Ca3GaP3 [Cmce, No. 64] / r2SCAN shifted to the HSE06 gap / refractive index at 589 nm for light polarized along a: 3.40 / refractive index at 589 nm for light polarized along b: 3.18 / RI at 589 nm (along c): 3.26
Rb2Li2PuSe4 [C2/m] / r2SCAN+rVV10 / formation energy: -1.55 eV atom⁻¹
ordered NiGe0.75Si0.25 [Pm, No. 6] / r2SCAN / formation energy: -0.31 eV atom⁻¹
YCo3P2 [Pmmn, No. 59] / r2SCAN / stiffness coefficient c11: 275 GPa / stiffness coefficient c12: 139 GPa / stiffness coefficient c13: 107 GPa / stiffness coefficient c22: 319 GPa / stiffness coefficient c23: 112 GPa / stiffness coefficient c33: 343 GPa
CoTcO4Br [P-1] / r2SCAN+U+rVV10 / volume: 16.3 Å³ per atom
Cr3Am(BO3)4 [C2] / r2SCAN+U / formation energy: -2.68 eV atom⁻¹
magnesium metastannate (MgSnO3) [Pnma, No. 62] / r2SCAN / mean Bader atomic volume of magnesium: 5.1 Å3 / mean Bader atomic volume of tin: 9.7 Å3 / mean Bader atomic volume of oxygen: 13.4 Å3
magnesium sesquicarbide (Mg2C3) [C2/m, No. 12] / r2SCAN with spin–orbit coupling / valence-band spin splitting: 0.00 meV / valence-band spin-splitting coefficient α: 0.00 eV Å / spin-orbit-induced spin splitting in the conduction band: 0.00 meV / spin-splitting coefficient αCB: 0.00 eV Å